Calculated properties

crystal & system & functional & remark & net Ir growth per cycle at 200 °C [atoms/nm²] \\
\hline
thermal ALD of Ir on Ir(111) from Ir(EtCp)(CO)2, then O3, then H2 & doses: 10 Pa for 2 s then 100 Pa for 10 s then 100 Pa for 10 s, with 5 s purges & a mean-field microkinetic model on r²SCAN+rVV10//rev-vdW-DF2 (worse than guessing on published processes) & this model missed its lab check; the precursor already loosens a ligand as it lands; the model has no sink for the precursor's carbon, so any that stays limits growth; no growth of Ir, with solid C favoured; that may be false, as this functional puts deposition too far uphill; not yet steady & 0.0094 \\